Calculated properties

With BEEF-vdW, we obtain for AlPtMoW (space group F-43m, No. 216) a density of electronic states g(E) within roughly 0.2 eV on either side of the Fermi level of 0.795 states/eV per atom and a mean Fermi speed of 3.314 10⁵ m/s.